Q: What does r2SCAN-L give for Zr8Pt2CuNi (I4/mmm, #139)?
A: The N(E) within ~0.4 eV of E_F is 0.762 states/eV per atom.

Task: estimate the DFT-PBEsol result for Pt3Zn (Fmmm, #69).
Answer: N(E) within ~0.4 eV of E_F 0.970 states/eV per atom